Calculated properties

compound & symmetry & system & method & nearest-neighbour Pt–N distance, charge state +3 [angstrom] & nearest-neighbour Pt–N distance, charge state +2 [angstrom] & nearest-neighbour Pt–N distance, charge state +1 [angstrom] & nearest-neighbour Pt–C distance, charge state 0 [angstrom] & nearest-neighbour Pt–C distance, charge state -1 [angstrom] & nearest-neighbour Pt–C distance, charge state -2 [angstrom] \\
\hline
Si2CN4 & Aea2 & interstitial Pt & DD-RSH-CAM & 2.06 & 2.06 & 2.14 & 2.02 & 1.93 & 2.00 \\